Computed values

## trigonal BaCuO6Te (P312, no. 149)
r2SCAN and HSE06 results
largest shear thickness coupling k2: 4.2 %
largest clamped film e31f: 0.71 C/m²
largest harvesting figure: 3.8 GPa

## tetragonal AgBO2 (I-42d, no. 122)
r2SCAN results
largest shear thickness coupling k2: 0.2 %
largest clamped film e31f: 0.17 C/m²
largest harvesting figure: 0.25 GPa